Simulation summary

formula & symmetry & case & functional & volume per atom [Å³ per atom] \\
\hline
MgTiCo6C2 & P4/mmm & +2% axial strain in the [100] direction & MACE-MPA-0 (machine-learned potential) & 10.7 \\